At the HSE06 level, neutral V$_{Sn}$ (next to 3 Sc, 6 Sn and 3 Zr) in Sn$_2$ZrSc$_3$N$_2$ in No. 156 (32-atom cell, μ$_i$ = μ$_i$(pure element)) (remark: doubtful: it includes the strain energy of another functional's geometry) shows a formation enthalpy of 2.35 eV.
At the r²SCAN+D3(BJ) level, a neutral Nb interstitial in NbAgIn2 in P4/mmm (32-atom cell, from the pure elements) shows a formation enthalpy of 4.63 eV.
According to r2SCAN, neutral Zr$_{Bi}$ in Bi$_3$In$_3$Zr$_{10}$ in No. 189 (32-atom cell, μ$_i$ = μ$_i$(pure element)) has a formation enthalpy of 1.67 eV.
According to PET-OMat-S (machine-learned potential), neutral Co$_{Sn}$ (6-fold site) in Sn$_4$CuAg$_2$Co in No. 10 (32-atom cell, μ$_i$ = μ$_i$(pure element)) has a formation enthalpy of 1.85 eV.
According to PET-MAD-S 1.6 (machine-learned potential), neutral V$_{Ta}$ (site 2 of 7) in Nb$_3$Ta$_{13}$ in No. 38 (32-atom supercell, Nb-rich conditions) has a formation enthalpy of 2.78 eV.
According to HSE06, neutral Te$_{Mo}$ (3-fold site) in VMo$_3$S$_4$Te$_4$ in No. 44 (24-atom cell, μ$_i$ = μ$_i$(pure element)) (remark: doubtful: it includes the strain energy of another functional's geometry) has a formation enthalpy of 4.95 eV.
At the r2SCAN level, neutral V$_{Pt}$ in Cu3Au-type Pt$_3$Mg (32-atom supercell, Pt-rich conditions) shows a formation enthalpy of 1.82 eV.
At the HSE06 level, neutral V$_{Sb}$ (next to 10 Ti) in ZnTi$_{10}$Sb$_5$ in No. 5 (32-atom cell, μ$_i$ = μ$_i$(pure element)) (remark: doubtful: it includes the strain energy of another functional's geometry) shows a formation enthalpy of 4.34 eV.
According to HSE06, a neutral H interstitial in TaIr2Ga in P4/mmm (32-atom cell, from the pure elements) (remark: doubtful: it includes the strain energy of another functional's geometry) has a formation enthalpy of 0.09 eV.
At the HSE06 level, neutral V$_{W}$ in Mo$_2$WTa in No. 123 (32-atom cell, μ$_i$ = μ$_i$(pure element)) (remark: doubtful: it includes the strain energy of another functional's geometry) shows a formation enthalpy of 5.27 eV.
At the r2SCAN level, neutral C$_{i}$ in CuRhV$_6$ in No. 200 (32-atom cell, μ$_i$ = μ$_i$(pure element)) shows a formation enthalpy of 1.10 eV.
At the r2SCAN level, neutral V$_{Ti}$ (site 1 of 2) in Ti$_3$Sr$_2$BaO$_9$ in No. 164 (30-atom cell, μ$_i$ = μ$_i$(pure element)) shows a formation enthalpy of 15.88 eV.